Relaxed structures from a DFT study of In on Al's site near the interface of amorphous Al2O3 on amorphous InGa3Zn2O8

They can include metastable forms and reference structures, such as a clean host or a free molecule. Learned potentials proposed many of the starting structures, and made any amorphous part.

A periodic cell (Al51Ga30In11O158Zn20, charge +2), relaxed in r2SCAN:
270
Lattice="11 0 0 0 11 0 0 0 25.3497" pbc="T T T"
Ga 8.33 4.153 0.14
O 8.151 9.624 0.113
In 6.78 8.138 0.155
O 0.423 10.016 0.306
In 2.389 3.798 0.356
O 5.211 6.9 0.518
Zn 3.634 0.733 0.705
Zn 7.738 0.474 0.8
Ga 5.331 5.007 0.903
Ga 9.744 9.24 0.974
O 8.939 5.666 1.087
Ga 3.317 7.146 1.077
O 5.579 3.039 1.241
O 1.515 7.795 1.318
O 3.486 5.271 1.401
In 10.999 6.263 1.363
O 8.807 3.009 1.542
Zn 10.748 2.986 1.613
O 0.288 1.137 1.717
O 2.904 2.273 1.71
O 3.388 10.149 1.749
Zn 1.548 9.756 1.931
O 6.325 0.306 2.154
O 9.057 10.626 2.229
O 9.825 7.917 2.42
O 0.541 4.504 2.458
O 7.032 8.066 2.519
Ga 6.023 2.02 2.651
O 5.961 5.449 2.718
Zn 8.312 6.527 2.735
O 3.923 7.787 2.789
Ga 10.395 0.455 3.192
Zn 8.483 3.832 3.212
Ga 5.591 7.194 3.3
In 7.339 9.981 3.43
Ga 2.809 2.014 3.492
Ga 3.921 9.87 3.467
O 0.465 9.896 3.623
Zn 4.685 4.536 3.817
O 7.299 2.438 3.913
O 4.638 2.511 3.883
O 0.934 6.751 3.906
Ga 10.751 8.158 4.005
Ga 1.23 4.831 4.121
O 2.915 0.345 4.16
O 8.588 5.375 4.269
Zn 2.763 7.169 4.322
O 10.044 1.822 4.378
O 5.503 9.743 4.391
O 1.788 3.003 4.61
O 3.127 5.274 4.75
O 3.055 8.907 5.049
O 8.591 10.653 4.969
Ga 8.308 1.524 5.201
O 5.385 7.226 5.153
Zn 1.699 10.339 5.19
Ga 5.449 2.464 5.593
O 5.861 4.267 5.57
O 10.046 8.031 5.663
Zn 10.665 2.935 5.907
O 0.497 4.722 5.866
Ga 4.74 8.845 5.979
O 6.65 1.194 6.142
In 7.75 5.011 6.189
Zn 4.758 5.86 6.318
O 8.716 2.917 6.477
In 2.415 3.869 6.577
Zn 10.732 6.354 6.623
In 9.093 9.57 6.71
O 0.612 10.298 6.717
O 4.015 2.441 6.765
O 4.557 10.454 6.984
O 7.054 9.152 7.209
Ga 6.33 10.832 7.396
O 0.925 2.486 7.459
O 9.136 5.783 7.46
O 1.336 7.058 7.48
O 6.269 6.011 7.59
O 3.662 5.117 7.729
O 4.248 8.036 7.741
Zn 1.488 0.635 7.764
Ga 0.866 8.758 7.799
O 8.814 0.264 8.057
In 8.007 2.238 8.447
Ga 4.424 1.896 8.465
O 10.113 8.88 8.477
Ga 3.866 9.779 8.649
O 6.111 1.167 8.723
Zn 2.912 6.751 8.69
In 6.18 7.811 8.793
O 3.122 0.709 8.886
Ga 5.388 4.826 8.898
O 7.096 4.04 9.01
O 2.063 9.444 8.968
Ga 0.344 2.752 9.244
Zn 8.77 5.16 9.247
O 9.611 3.235 9.501
O 5.479 9.686 9.634
O 0.239 0.87 9.693
O 4.488 3.289 9.656
O 1.637 3.957 9.78
Ga 9.573 10.932 9.758
O 4.863 6.303 9.924
O 7.815 7.218 9.931
Ga 9.517 7.894 9.91
O 10.168 6.238 10.27
Zn 1.899 0.027 10.367
O 8.193 0.995 10.546
Zn 6.278 0.228 10.579
O 2.251 6.923 10.659
Ga 3.078 3.332 10.823
O 9.769 9.471 10.963
In 0.82 5.423 11.136
O 3.002 9.838 11.359
O 2.43 1.755 11.524
In 9.114 2.582 11.634
Zn 7.762 6.293 11.734
Ga 4.339 6.393 11.71
O 10.991 3.522 11.923
Ga 2.208 8.33 11.917
O 5.291 1.05 12.043
O 3.494 4.675 12.03
O 8.217 4.465 12.127
O 6.01 6.933 12.351
Zn 3.657 0.199 12.556
O 10.276 1.119 12.815
Ga 1.06 1.575 12.805
Ga 9.825 9.081 12.796
O 8.459 7.831 12.92
O 3.462 7.468 13.006
O 0.617 8.319 12.964
O 0.64 5.628 13.246
Ga 6.163 1.888 13.386
O 1.928 0.083 13.512
Ga 6.693 8.252 13.487
O 8.011 2.127 13.608
O 5.977 3.7 13.647
Al 0.042 4.046 13.636
O 6.557 10.047 13.747
Al 7.825 4.086 13.817
Zn 4.098 4.16 13.757
O 1.274 2.869 14.077
Al 0.72 7.038 14.236
O 9.712 10.035 14.356
Ga 9.44 0.964 14.561
O 9.558 4.029 14.577
O 7.505 5.601 14.77
Al 3.731 7.487 14.828
O 4.21 5.7 15.031
O 5.523 1.373 15.098
O 5.779 7.615 15.064
O 3.328 9.297 15.07
Al 1.966 10.469 15.138
O 2.079 6.769 15.275
O 10.333 7.279 15.257
Al 6.49 10.859 15.284
O 3.296 3.422 15.502
Al 5.892 5.784 15.607
Al 8.788 6.485 15.704
Al 1.458 2.493 15.849
Al 9.949 8.995 15.812
O 8.097 0.354 15.893
O 10.557 1.895 15.889
Al 2.56 5.113 15.89
O 2.299 0.932 16.051
O 8.303 8.226 16.066
O 0.638 9.663 16.066
Al 4.812 2.7 16.154
O 0.858 4.266 16.179
Al 9.904 3.583 16.392
O 5.866 4.119 16.473
O 5.748 9.823 16.481
Al 6.615 8.234 16.683
Al 4.078 9.384 16.679
O 8.187 2.857 16.925
O 9.065 5.19 16.912
O 4.106 7.669 16.978
O 6.758 6.387 17.144
Al 7.411 4.4 17.324
Al 8.092 1.198 17.46
O 4.38 1.92 17.638
O 2.703 5.315 17.634
O 2.947 10.161 17.674
O 1.614 2.507 17.819
Al 1.155 9.602 17.805
Al 2.745 0.996 17.921
Al 2.949 6.997 18.119
Al 1.25 4.324 18.231
O 1.466 7.925 18.23
O 6.649 0.611 18.314
O 10.369 3.454 18.271
O 10.299 9.101 18.265
O 6.94 8.568 18.41
O 9.44 0.794 18.546
O 0.994 0.192 18.634
Al 0.014 1.796 18.61
O 0.2 5.707 18.704
Al 7.34 6.862 18.865
Al 10.826 7.436 18.99
O 7.611 4.739 19.054
Al 9.538 5.022 19.052
O 9.07 6.843 19.137
Al 5.218 1.548 19.172
Al 6.52 10.087 19.342
Al 9.545 10.233 19.437
O 3.504 0.903 19.663
O 3.553 6.85 19.758
O 4.971 9.312 19.865
O 1.981 4.223 20.009
O 6.019 6.418 19.977
O 6.023 2.909 20.087
O 0.581 1.885 20.315
O 8.025 9.953 20.304
Al 6.223 4.681 20.413
Al 1.129 0.135 20.511
O 5.811 0.474 20.601
O 2.265 9.702 20.624
Al 3.036 5.467 20.701
O 0.281 7.477 20.73
Al 4.963 7.73 20.651
Al 3.93 10.496 20.717
O 9.802 4.725 20.828
O 10.558 10.346 20.84
Al 1.467 3.034 21.248
O 4.475 4.652 21.331
Al 6.573 1.834 21.462
Al 0.195 5.761 21.585
Al 1.871 8.157 21.591
O 1.961 6.281 21.831
O 6.619 8.051 21.803
O 7.259 4.976 21.897
O 8.266 2.251 21.965
O 3.764 8.14 21.984
Al 7.757 9.41 21.977
Al 8.766 4.027 22.114
O 2.873 2.482 22.226
O 1.202 0.385 22.301
O 0.667 4.054 22.398
O 4.049 10.925 22.505
Al 10.788 10.196 22.639
Al 4.254 3.512 22.692
O 9.296 9.011 22.745
O 5.708 2.516 22.836
Al 6.767 6.479 22.754
O 7.168 10.935 22.859
Al 2.655 0.894 23.059
O 10.332 6.094 23.07
O 0.968 8.839 23.083
O 5.144 6.357 23.348
Al 8.476 1.194 23.442
Al 4.289 7.856 23.645
Al 5.463 10.775 23.609
Al 9.517 7.488 23.66
O 10.071 0.491 23.851
O 9.255 3.907 23.857
Al 0.005 4.347 23.988
O 7.854 7.012 24.023
O 5.407 9.131 24.201
O 4.092 3.614 24.448
O 2.186 0.788 24.719
O 2.894 7.869 24.691
O 7.587 1.841 24.806
Al 5.818 2.624 24.757
Al 1.17 8.422 24.843
O 5.13 0.925 24.871
O 6.593 4.415 24.935
O 0.452 2.795 25.032
O 0.991 5.295 25.11
O 10.423 7.817 25.13
Al 0.461 0.912 25.201

A periodic cell (Al51Ga30In11O158Zn20, charge +1, net moment 1 μB), relaxed in HSE06:
270
Lattice="11 0 0 0 11 0 0 0 25.3497" pbc="T T T"
In 6.708 8.295 0.132
O 8.153 9.69 0.098
Ga 8.34 3.861 0.185
O 0.367 9.899 0.278
In 2.434 3.76 0.377
O 5.248 6.847 0.364
Zn 3.622 0.661 0.667
Zn 7.855 0.558 0.842
Ga 9.702 9.147 0.932
Ga 5.359 4.997 0.96
Ga 3.269 7.112 0.99
O 5.756 3.121 1.205
O 8.904 5.398 1.174
O 1.44 7.67 1.224
O 3.51 5.266 1.317
In 10.911 6.149 1.253
O 8.896 2.766 1.599
O 0.33 0.99 1.732
O 2.96 2.241 1.691
Zn 10.851 2.849 1.69
O 3.331 10.121 1.764
Zn 1.509 9.637 1.891
O 6.374 0.361 2.143
O 9.069 10.536 2.247
O 9.787 7.808 2.345
O 0.588 4.454 2.402
O 6.999 8.083 2.447
Ga 6.047 2.064 2.644
O 5.944 5.529 2.714
Zn 8.211 6.448 2.687
O 3.89 7.732 2.68
Ga 10.393 0.367 3.211
Zn 8.59 3.765 3.211
Ga 5.553 7.289 3.308
In 7.327 9.991 3.406
Ga 2.84 2.003 3.474
Ga 3.878 9.892 3.47
O 0.449 9.795 3.605
O 4.665 2.534 3.86
O 7.311 2.454 3.924
Zn 4.751 4.585 3.901
O 0.907 6.711 3.888
Ga 10.687 8.07 3.961
Ga 1.242 4.799 4.086
O 2.915 0.348 4.187
Zn 2.745 7.136 4.245
O 8.56 5.333 4.253
O 5.489 9.632 4.3
O 10.054 1.765 4.374
O 1.799 2.974 4.576
O 3.099 5.251 4.681
O 3.047 8.876 4.983
O 8.568 10.628 4.965
O 5.326 7.191 5.139
Ga 8.301 1.498 5.201
Zn 1.67 10.281 5.159
Ga 5.457 2.458 5.585
O 5.877 4.26 5.597
O 9.976 8.007 5.617
O 0.497 4.686 5.821
Zn 10.653 2.914 5.928
Ga 4.7 8.798 5.962
O 6.619 1.143 6.084
In 7.761 5.007 6.197
Zn 4.772 5.859 6.404
O 8.707 2.859 6.49
In 2.413 3.863 6.537
Zn 10.732 6.336 6.593
O 4.025 2.446 6.747
In 9.084 9.55 6.716
O 0.61 10.272 6.706
O 4.545 10.414 6.93
O 7.054 9.153 7.205
O 9.165 5.708 7.449
Ga 6.302 10.817 7.374
O 0.941 2.485 7.468
O 1.31 7.065 7.472
O 6.285 5.993 7.648
O 3.601 5.094 7.73
O 4.232 8.018 7.733
Zn 1.462 0.613 7.779
Ga 0.851 8.75 7.819
O 8.837 0.247 8.083
Ga 4.423 1.919 8.454
In 8.029 2.219 8.484
O 10.099 8.849 8.478
Ga 3.858 9.773 8.611
O 6.11 1.169 8.682
Zn 2.859 6.697 8.702
In 6.165 7.808 8.784
O 3.143 0.707 8.856
O 2.06 9.475 8.943
Ga 5.442 4.827 8.953
O 7.114 3.989 9.085
Zn 8.771 5.131 9.232
Ga 0.366 2.747 9.251
O 9.637 3.21 9.526
O 4.473 3.299 9.65
O 5.47 9.704 9.586
O 0.262 0.864 9.687
O 1.609 3.969 9.842
Ga 9.589 10.944 9.789
Ga 9.486 7.918 9.937
O 4.853 6.299 9.96
O 7.774 7.303 9.966
O 10.066 6.241 10.345
Zn 1.946 0.046 10.37
Zn 6.275 0.241 10.558
O 8.207 1.009 10.558
O 2.115 6.924 10.637
Ga 3.077 3.362 10.84
O 9.789 9.484 10.992
In 0.735 5.428 11.173
O 2.985 9.812 11.372
O 2.434 1.768 11.522
In 9.127 2.59 11.672
Zn 7.835 6.312 11.755
Ga 4.439 6.371 11.767
Ga 2.205 8.287 11.914
O 10.971 3.544 11.986
O 3.566 4.672 12.048
O 5.325 1.027 12.066
O 8.217 4.46 12.161
O 6.077 6.923 12.407
Zn 3.692 0.154 12.56
O 10.307 1.106 12.834
Ga 1.089 1.567 12.83
Ga 9.862 9.103 12.852
O 3.498 7.461 12.988
O 8.501 7.852 12.955
O 0.634 8.322 12.999
O 0.619 5.647 13.284
Ga 6.195 1.868 13.412
O 1.983 0.096 13.534
Ga 6.747 8.251 13.544
O 8.038 2.114 13.618
O 6.006 3.676 13.686
Al 0.063 4.056 13.704
Al 7.834 4.091 13.847
Zn 4.134 4.156 13.785
O 6.576 10.044 13.786
O 1.304 2.868 14.08
Al 0.714 7.054 14.282
O 9.734 10.033 14.432
Ga 9.463 0.953 14.587
O 9.556 4.029 14.611
O 7.522 5.611 14.805
Al 3.755 7.498 14.829
O 4.233 5.715 15.036
O 5.536 1.37 15.118
O 5.796 7.623 15.095
O 3.385 9.306 15.083
Al 2.029 10.487 15.159
O 2.108 6.783 15.265
O 10.35 7.289 15.336
Al 6.504 10.856 15.318
O 3.325 3.439 15.509
Al 5.906 5.801 15.636
Al 8.79 6.505 15.754
O 8.097 0.384 15.911
O 10.569 1.909 15.895
Al 1.482 2.521 15.855
Al 2.583 5.133 15.897
Al 9.983 9.006 15.938
O 0.707 9.668 16.048
O 2.327 0.969 16.053
O 0.888 4.285 16.127
O 8.303 8.234 16.091
Al 4.833 2.711 16.169
Al 9.891 3.578 16.406
O 5.871 4.136 16.489
O 5.773 9.822 16.516
Al 6.628 8.232 16.73
Al 4.107 9.374 16.714
O 9.058 5.19 16.945
O 8.176 2.883 16.962
O 4.113 7.666 17.005
O 6.758 6.393 17.177
Al 7.392 4.425 17.369
Al 8.078 1.223 17.476
O 2.718 5.327 17.636
O 2.967 10.206 17.648
O 4.401 1.958 17.661
O 1.635 2.537 17.814
Al 1.206 9.63 17.778
Al 2.774 1.035 17.92
O 10.282 9.124 18.122
O 10.4 3.467 18.231
Al 1.269 4.352 18.241
Al 2.965 7 18.16
O 1.496 7.967 18.233
O 6.641 0.645 18.327
O 9.456 0.812 18.507
O 6.932 8.565 18.453
O 0.994 0.204 18.61
Al 0.025 1.809 18.572
O 0.218 5.743 18.6
Al 7.348 6.864 18.922
Al 10.85 7.449 18.95
Al 9.563 5.074 18.953
O 7.595 4.802 19.091
O 9.09 6.881 19.079
Al 5.232 1.589 19.207
Al 6.487 10.104 19.358
Al 9.543 10.239 19.365
O 3.507 0.95 19.666
O 4.869 9.372 19.728
O 3.567 6.841 19.793
O 1.989 4.255 20.039
O 6.021 2.968 20.138
O 6.076 6.485 20.108
O 0.576 1.888 20.281
O 8.038 10.031 20.251
Al 1.086 0.139 20.49
Al 6.255 4.747 20.527
O 5.836 0.513 20.615
O 2.227 9.736 20.616
O 9.859 4.723 20.683
O 0.282 7.516 20.669
Al 5.011 7.849 20.69
Al 3.884 10.507 20.674
Al 3.02 5.512 20.792
O 10.531 10.33 20.787
Al 1.411 3.06 21.222
Al 6.648 1.873 21.468
O 4.47 4.702 21.46
Al 0.133 5.844 21.508
Al 1.825 8.137 21.537
O 6.313 8.53 21.783
O 1.881 6.245 21.909
Al 7.68 9.543 21.925
O 8.329 2.354 21.976
O 3.689 8.136 21.951
Al 8.961 4.217 22.141
O 7.272 4.911 22.057
O 1.118 0.378 22.287
O 2.782 2.477 22.257
O 0.505 3.982 22.385
O 4.017 10.951 22.466
Al 10.723 10.167 22.592
Al 4.211 3.433 22.67
O 9.193 9.049 22.718
O 5.697 2.493 22.834
O 9.919 6.049 22.78
O 7.188 0.088 22.861
Al 2.586 0.843 23.027
O 0.896 8.81 23.04
Al 8.515 1.31 23.43
Al 6.727 5.757 23.517
Al 5.461 10.844 23.533
O 5.081 6.407 23.582
Al 9.354 7.478 23.553
Al 4.264 8 23.574
O 10.051 0.491 23.873
O 9.32 3.82 23.933
Al 0.073 4.022 24.047
O 7.739 7.042 24.12
O 5.309 9.252 24.271
O 4.115 3.571 24.437
O 2.176 0.628 24.691
Al 5.779 2.607 24.73
O 2.879 7.911 24.659
O 7.607 1.96 24.822
O 6.659 4.511 24.824
Al 1.105 8.348 24.77
O 5.141 0.933 24.867
O 0.956 5.164 25.036
O 10.348 7.705 25.016
O 0.537 2.631 25.081
Al 0.467 0.769 25.208

A periodic cell (Al51Ga30In11O158Zn20), relaxed in HSE06:
270
Lattice="11 0 0 0 11 0 0 0 25.3497" pbc="T T T"
In 6.67 8.245 0.026
O 8.116 9.637 0.103
Ga 8.323 3.927 0.196
O 0.353 9.903 0.28
In 2.454 3.788 0.379
Zn 3.616 0.655 0.657
Zn 7.776 0.499 0.81
O 5.301 6.981 0.769
Ga 9.686 9.14 0.931
Ga 5.393 5.062 0.989
Ga 3.333 7.174 1.013
O 5.745 3.129 1.203
O 8.9 5.459 1.179
In 10.927 6.166 1.24
O 1.464 7.685 1.213
O 3.53 5.297 1.293
O 8.887 2.83 1.603
O 0.311 1.004 1.728
O 2.956 2.243 1.68
Zn 10.838 2.869 1.681
O 3.327 10.111 1.748
Zn 1.501 9.636 1.889
O 6.354 0.357 2.157
O 9.038 10.535 2.235
O 9.831 7.813 2.34
O 0.604 4.467 2.393
Ga 6.035 2.068 2.638
O 7.067 8.064 2.649
Zn 8.255 6.476 2.749
O 5.957 5.442 2.796
O 3.826 7.78 2.788
Ga 10.365 0.367 3.189
Zn 8.557 3.776 3.225
Ga 5.533 7.23 3.228
In 7.296 9.987 3.449
Ga 2.825 1.99 3.461
Ga 3.85 9.844 3.467
O 0.433 9.806 3.6
O 7.292 2.446 3.94
O 4.652 2.513 3.875
Zn 4.732 4.556 3.947
O 0.917 6.712 3.92
Ga 10.703 8.076 3.965
O 2.871 0.328 4.148
Ga 1.234 4.8 4.086
O 8.6 5.318 4.293
O 10.047 1.762 4.364
Zn 2.748 7.135 4.353
O 5.444 9.747 4.365
O 1.785 2.963 4.569
O 3.084 5.225 4.723
O 8.569 10.635 4.983
O 5.269 7.214 5.107
O 3.002 8.897 5.059
Ga 8.306 1.502 5.208
Zn 1.635 10.306 5.157
Ga 5.464 2.441 5.59
O 5.88 4.243 5.643
O 9.995 8.013 5.626
O 0.504 4.678 5.83
Zn 10.677 2.9 5.907
Ga 4.688 8.826 5.953
O 6.641 1.158 6.128
In 7.772 4.99 6.219
Zn 4.796 5.897 6.404
O 8.733 2.852 6.503
In 2.433 3.868 6.527
Zn 10.736 6.33 6.588
O 4.022 2.429 6.749
In 9.104 9.557 6.726
O 0.587 10.279 6.717
O 4.558 10.423 6.971
O 7.079 9.158 7.233
Ga 6.317 10.815 7.392
O 0.956 2.477 7.469
O 9.179 5.706 7.467
O 1.33 7.052 7.461
O 3.634 5.093 7.735
O 6.302 6.011 7.65
O 4.243 8.02 7.748
Zn 1.479 0.606 7.777
Ga 0.861 8.737 7.802
O 8.845 0.243 8.115
Ga 4.427 1.907 8.457
In 8.034 2.217 8.492
O 10.115 8.814 8.471
Ga 3.869 9.762 8.632
O 6.115 1.163 8.707
Zn 2.868 6.693 8.71
In 6.175 7.813 8.79
O 3.143 0.703 8.868
Ga 5.428 4.827 8.931
O 2.06 9.472 8.932
O 7.11 3.991 9.057
Ga 0.369 2.74 9.24
Zn 8.771 5.128 9.244
O 9.646 3.213 9.547
O 4.472 3.292 9.65
O 5.474 9.695 9.619
O 0.261 0.866 9.705
Ga 9.585 10.96 9.825
O 1.599 3.957 9.865
Ga 9.498 7.908 9.936
O 4.856 6.293 9.965
O 7.781 7.306 9.976
Zn 1.94 0.028 10.363
O 10.061 6.232 10.377
Zn 6.283 0.242 10.572
O 8.208 1.026 10.584
O 2.101 6.903 10.643
Ga 3.078 3.347 10.841
O 9.789 9.479 10.995
In 0.721 5.399 11.214
O 2.986 9.793 11.359
O 2.442 1.743 11.508
In 9.155 2.609 11.697
Zn 7.841 6.315 11.755
Ga 4.443 6.361 11.769
Ga 2.202 8.272 11.908
O 3.575 4.658 12.049
O 5.323 1.021 12.079
O 10.982 3.549 12.078
O 8.19 4.457 12.15
O 6.079 6.922 12.412
Zn 3.684 0.146 12.547
O 10.3 1.064 12.817
Ga 1.077 1.538 12.798
Ga 9.862 9.106 12.856
O 3.501 7.458 12.986
O 8.504 7.852 12.967
O 0.631 8.324 12.998
O 0.663 5.65 13.31
Ga 6.201 1.858 13.42
O 1.977 0.063 13.521
Ga 6.748 8.248 13.549
O 8.043 2.106 13.622
O 6.007 3.665 13.7
Al 0.154 4.064 13.849
Zn 4.133 4.139 13.785
Al 7.835 4.093 13.842
O 6.579 10.041 13.793
O 1.378 2.797 14.044
Al 0.722 7.068 14.289
O 9.729 10.028 14.442
Ga 9.46 0.947 14.581
O 9.541 4.026 14.602
O 7.515 5.614 14.801
Al 3.763 7.505 14.827
O 4.225 5.713 15.027
O 5.538 1.364 15.128
O 5.793 7.62 15.099
O 3.406 9.309 15.091
Al 2.043 10.482 15.153
O 2.116 6.818 15.278
O 10.352 7.292 15.338
Al 6.502 10.848 15.327
O 3.33 3.441 15.519
Al 5.899 5.802 15.635
Al 8.79 6.505 15.742
Al 1.516 2.522 15.82
O 8.094 0.385 15.913
O 10.573 1.916 15.877
O 0.858 4.303 15.88
Al 2.561 5.141 15.865
Al 9.988 9.006 15.948
O 2.34 0.965 16.05
O 0.717 9.665 16.04
O 8.304 8.23 16.096
Al 4.837 2.71 16.173
Al 9.866 3.574 16.383
O 5.867 4.139 16.491
O 5.778 9.808 16.524
Al 6.635 8.225 16.745
Al 4.114 9.362 16.733
O 9.054 5.194 16.936
O 8.17 2.885 16.965
O 4.108 7.651 17.008
O 6.753 6.388 17.179
Al 7.388 4.435 17.368
Al 8.06 1.222 17.477
O 2.657 5.314 17.609
O 2.966 10.206 17.642
O 4.404 1.959 17.665
O 1.641 2.583 17.765
Al 1.214 9.637 17.77
Al 2.78 1.039 17.911
Al 2.946 6.986 18.148
O 10.283 9.137 18.105
O 10.424 3.489 18.192
O 1.489 7.971 18.224
O 6.635 0.627 18.326
Al 1.276 4.351 18.333
O 9.463 0.832 18.48
Al 0.027 1.82 18.525
O 6.934 8.553 18.469
O 0.998 0.232 18.573
O 0.215 5.75 18.588
Al 9.558 5.085 18.946
Al 7.344 6.853 18.937
Al 10.847 7.457 18.947
O 7.605 4.808 19.084
O 9.091 6.889 19.074
Al 5.239 1.571 19.211
Al 9.552 10.264 19.343
Al 6.476 10.082 19.392
O 3.499 0.947 19.659
O 4.828 9.368 19.668
O 3.558 6.815 19.773
O 6.062 2.938 20.12
O 1.967 4.263 20.063
O 6.063 6.466 20.105
O 0.577 1.913 20.238
O 8.061 10.08 20.227
Al 1.083 0.166 20.466
Al 6.24 4.723 20.531
O 5.831 0.493 20.615
O 2.19 9.751 20.575
O 9.874 4.72 20.668
O 0.287 7.515 20.663
Al 5.007 7.85 20.668
Al 3.86 10.481 20.663
Al 3.034 5.509 20.806
O 10.537 10.346 20.767
Al 1.394 3.05 21.239
O 4.458 4.616 21.375
Al 6.665 1.851 21.472
Al 0.144 5.842 21.505
Al 1.822 8.159 21.525
O 6.335 8.613 21.646
O 1.891 6.252 21.911
O 3.667 8.211 21.894
Al 7.705 9.579 21.898
O 8.347 2.35 21.977
O 7.28 4.883 22.034
Al 8.967 4.227 22.14
O 1.107 0.415 22.261
O 2.771 2.483 22.254
O 0.485 3.974 22.391
O 3.998 10.973 22.441
Al 10.727 10.185 22.581
Al 4.217 3.423 22.657
O 9.203 9.059 22.7
O 7.19 0.104 22.848
O 5.706 2.489 22.828
O 9.925 6.05 22.761
Al 2.576 0.851 23.023
O 0.908 8.836 23.031
Al 8.516 1.329 23.445
O 5.104 6.418 23.394
Al 6.66 5.769 23.457
Al 9.357 7.478 23.536
Al 4.263 7.907 23.505
Al 5.442 10.829 23.501
O 10.048 0.492 23.869
O 9.309 3.83 23.944
Al 0.064 4.011 24.058
O 7.743 7.02 24.058
O 5.295 9.218 24.173
O 4.101 3.532 24.421
O 2.9 7.889 24.639
O 2.163 0.614 24.681
Al 5.766 2.603 24.738
O 7.597 1.954 24.835
O 6.638 4.554 24.836
Al 1.127 8.352 24.765
O 5.144 0.909 24.856
O 0.951 5.16 25.03
O 10.359 7.709 24.995
O 0.536 2.626 25.081
Al 0.459 0.769 25.214
